DFT results

With GFN1-xTB (tight binding), we obtain for orthorhombic Ir₇Pt (Fmm2) (-1.5% [001] uniaxial strain) an energy relative to the unstrained cell of 2.812 meV/atom and a uniaxial stress, positive in tension of -4.225 GPa.

Calculations on HfSiCSn (Pmm2) with MACE-MPA-0 (machine-learned potential) yield a lowest optical phonon at the zone centre (negative if imaginary) of -102.4 cm⁻¹.

Calculations on tetragonal CoPtPdCu (P4mm) (magnetic configuration: parallel) with DFT (r2SCAN) yield a magnetic moment of 0.65 μB/atom.

Calculations on tetragonal Sc₃Cu₄ (I4/mmm) ((001) in-plane biaxial strain of -1.6%) with DFT (r2SCAN) yield a strain normal to the (001) plane of 1.851 %.

Calculations on tetragonal Au₅Pd (P4/mmm) with DFT (r2SCAN) yield a bulk modulus of 158 GPa.

Calculations on H8Ni3P2O12 (P21/c) with PBEsol+U yield a computed band gap of 3.95 eV.

Calculations on Rb2Zn2PAs (P3m1) with DFT-PBEsol yield a formation energy of -0.32 eV/atom.

Measurements on unstrained FeGe (hexagonal, P6/mmm) find an ordered moment of 1.67 μB (for Fe, 4.2 K). With DFT (r2SCAN), we obtain for hexagonal FeGe (P6/mmm) (under uniaxial strain of +3% in the [0001] direction, other dimensions fixed) a density of states within about 0.2 eV of the Fermi level of 0.506 states/eV per atom, a spin polarisation near the Fermi level of 0.88 %, a largest spin moment on one atom of 2.440 μB, an energy relative to the unstrained cell of 8.768 meV/atom and a uniaxial stress, positive in tension of 6.054 GPa.

Calculations on trigonal WSn₄S₈Se₂ (P3m1) with DFT (LDA) (remark: doubtful: it includes the strain energy of another functional's geometry) yield a formation energy of -0.45 eV/atom.

Calculations on orthorhombic GdCu₂ (Imma) ((001) biaxial strain, ε∥ = +3%, ε⊥ = 0) with HSEsol yield a density of states within about 0.2 eV of the Fermi level of 0.547 states/eV per atom, a spin polarisation near the Fermi level of 9.06 % and a largest spin moment on one atom of 7.189 μB.

Calculations on Cu4Si (I4/m) (-1% uniaxial strain along [110]) with HSE12 yield a density of states within about 0.2 eV of the Fermi level of 0.165 states/eV per atom.

As measured, unstrained LuB2C2 (phase not stated) has a band gap of 0 eV (a metal, no gap). Calculations on tetragonal LuB₂C₂ (P4/mbm) (shear strain of +3% between the [110] and [001] directions) with WC yield a computed band gap of 0.00 eV.